Calculated properties

| crystal | space group | functional | volume [Å³/atom] |
|---|---|---|---|
| Al3 Ge1 | Fm-3m, No. 225 | DFT-PBEsol | 17.1 |